Calculated properties

We ran r2SCAN+rVV10 on W(110) under 1.5% of biaxial tension and found that its W d-band center relative to EF, topmost layer is 0.03 eV.